Task: estimate the DFT (r2SCAN) result for La3Pd5Si (space group Imma).
Answer: elastic constant (C44) 33.0 GPa, elastic constant (C55) 22.2 GPa and elastic constant (C66) 27.6 GPa

Task: estimate the DFT (r2SCAN) result for Ti2TaNb (space group Cmcm).
Answer: mean Bader basin volume (Ti) 13.4 Å³, mean Bader basin volume (Ta) 22.9 Å³ and mean Bader basin volume (Nb) 21.1 Å³

Task: estimate the DFT (r2SCAN) result for GdPt3 (space group Pm-3m).
Answer: sizes of spin moments (with spin-orbit coupling, Gd) 6.97 μB

Task: estimate the DFT (r2SCAN) result for TiZn6 (space group R-3m).
Answer: permittivity at 633 nm (ε1) 2.9 and permittivity at 633 nm (ε2) 15